Computed values

[Cu(H2O)6]²⁺ + C4H4O6²⁻ = [Cu(C4H4O6)(H2O)3] + 3 H2O (aqueous), ligand, in any protonation state: L-tartrate by PBE0-D3(BJ)/SMD//B3LYP-D4 with 12 explicit outer waters (remark: the same calculation in ωB97M-V/SMD missed its lab check; the method's mean absolute error on like measurements is 2.2 log units) => log K for binding at 25 °C 10.8